Formula  Case  Functional  Remark  Result
gaseous MoOCl(OiPr)⁻  doublet, anion of: chloro(isopropoxo)oxomolybdenum  ωB97X-D3(BJ)  -  Hirshfeld charge on the Mo atom 0.28 e; Hirshfeld charge on the lone O on the central Mo -0.46 e; Hirshfeld charge on the Cl atom -0.41 e; Hirshfeld charge on the isopropoxo ligand -0.40 e; Hirshfeld spin population on the Mo atom 0.91; Hirshfeld spin population on the lone O on the central Mo -0.03
gaseous Mo(CO)5(PF3)  name: pentacarbonyl(trifluorophosphine)molybdenum  ωB97X-D3(BJ)  -  Hirshfeld charge on the Mo atom 0.13 e; Hirshfeld charge on each carbonyl ligand -0.03 e; Hirshfeld charge on the trifluorophosphine ligand 0.00 e
gaseous Mo(O2CH)3⁺  triplet, cation of: tris(formato)molybdenum  ωB97X-D3(BJ)  -  Hirshfeld charge on the Mo atom 0.97 e; least positive Hirshfeld charge on one formato ligand 0.00 e; most positive Hirshfeld charge on one formato ligand 0.01 e; Hirshfeld spin population on the Mo atom 1.74; Hirshfeld spin population on each formato ligand 0.09
gaseous MoF6⁺  doublet, cation of: molybdenum hexafluoride  ωB97X-D3(BJ)  -  Hirshfeld charge on the Mo atom 1.29 e; least positive Hirshfeld charge on one F atom -0.10 e; most positive Hirshfeld charge on one F atom 0.15 e; Hirshfeld spin population on the Mo atom 0.01; lowest Hirshfeld spin population on one F atom 0.00; highest Hirshfeld spin population on one F atom 0.99
gaseous MoMe(CO)2⁻  triplet, anion of: dicarbonyl(methyl)molybdenum  ωB97X-D3(BJ)  a ground state's spin is unsure  Hirshfeld charge on the Mo atom 0.22 e; Hirshfeld charge on the methyl ligand -0.43 e; least positive Hirshfeld charge on one carbonyl ligand -0.40 e; most positive Hirshfeld charge on one carbonyl ligand -0.39 e; Hirshfeld spin population on the Mo atom 1.82; Hirshfeld spin population on the methyl ligand 0.03
gaseous MoH2F2⁻  quartet, anion of: difluorodihydridomolybdenum  ωB97X-D3(BJ)  a ground state's spin is unsure  Hirshfeld charge on the Mo atom 0.28 e; Hirshfeld charge on each H atom -0.22 e; Hirshfeld charge on each F atom -0.42 e; Hirshfeld spin population on the Mo atom 2.72; Hirshfeld spin population on each H atom 0.04; Hirshfeld spin population on each F atom 0.10
gaseous Mo(O2CH)⁺  quintet, cation of: (formato)molybdenum  ωB97X-D3(BJ)  -  Hirshfeld charge on the Mo atom 1.02 e; Hirshfeld charge on the formato ligand -0.02 e; Hirshfeld spin population on the Mo atom 3.84; Hirshfeld spin population on the formato ligand 0.17
gaseous MoCl2(OMe)⁺  triplet, cation of: dichloro(methoxo)molybdenum  ωB97X-D3(BJ)  -  Hirshfeld charge on the Mo atom 0.90 e; Hirshfeld charge on each Cl atom -0.03 e; Hirshfeld charge on the methoxo ligand 0.16 e; Hirshfeld spin population on the Mo atom 1.80; Hirshfeld spin population on each Cl atom 0.11; Hirshfeld spin population on the methoxo ligand -0.03
gaseous MoHCl3  name: trichlorohydridomolybdenum  ωB97X-D3(BJ)  -  Hirshfeld charge on the Mo atom 0.56 e; Hirshfeld charge on the H atom -0.09 e; Hirshfeld charge on each Cl atom -0.16 e; Hirshfeld spin population on the Mo atom 1.66; Hirshfeld spin population on the H atom 0.02; Hirshfeld spin population on each Cl atom 0.11
gaseous MoO2(Me-amd)⁺  singlet, cation of: (N,N'-dimethylacetamidinato)dioxomolybdenum  ωB97X-D3(BJ)  -  Hirshfeld charge on the Mo atom 1.11 e; Hirshfeld charge on each O atom -0.26 e; Hirshfeld charge on the N,N'-dimethylacetamidinato ligand 0.42 e
gaseous MoCl3(OMe)⁺  doublet, cation of: trichloro(methoxo)molybdenum  ωB97X-D3(BJ)  -  Hirshfeld charge on the Mo atom 0.86 e; least positive Hirshfeld charge on one Cl atom -0.01 e; most positive Hirshfeld charge on one Cl atom 0.03 e; Hirshfeld charge on the methoxo ligand 0.13 e; Hirshfeld spin population on the Mo atom 0.74; lowest Hirshfeld spin population on one Cl atom 0.03
gaseous Mo(NtBu)2⁻  quartet, anion of: bis(tert-butylimido)molybdenum  ωB97X-D3(BJ)  -  Hirshfeld charge on the Mo atom 0.18 e; Hirshfeld charge on each tert-butylimido ligand -0.59 e; Hirshfeld spin population on the Mo atom 2.91; Hirshfeld spin population on each tert-butylimido ligand 0.04
gaseous Mo(EtCp)(CO)2⁻  singlet, anion of: dicarbonyl(ethylcyclopentadienyl)molybdenum  ωB97X-D3(BJ)  -  Hirshfeld charge on the Mo atom 0.26 e; Hirshfeld charge on the ethylcyclopentadienyl ligand -0.45 e; Hirshfeld charge on each carbonyl ligand -0.40 e
gaseous MoH5⁺  triplet, rearranged, cation of: molybdenum pentahydride  ωB97X-D3(BJ)  -  Hirshfeld charge on the Mo atom 0.84 e; least positive Hirshfeld charge on one H atom -0.06 e; most positive Hirshfeld charge on one H atom 0.06 e; Hirshfeld spin population on the Mo atom 1.91; Hirshfeld spin population on each H atom 0.02
gaseous MoO2(NMe2)2  name: bis(dimethylamido)dioxomolybdenum  ωB97X-D3(BJ)  -  Hirshfeld charge on the Mo atom 0.90 e; Hirshfeld charge on each O atom -0.39 e; Hirshfeld charge on each dimethylamido ligand -0.06 e
gaseous MoCl2(NCMe)2  name: bis(acetonitrile)dichloromolybdenum  ωB97X-D3(BJ)  -  Hirshfeld charge on the Mo atom 0.38 e; Hirshfeld charge on each Cl atom -0.41 e; Hirshfeld charge on each acetonitrile ligand 0.23 e; Hirshfeld spin population on the Mo atom 3.43; Hirshfeld spin population on each Cl atom 0.15; Hirshfeld spin population on each acetonitrile ligand 0.14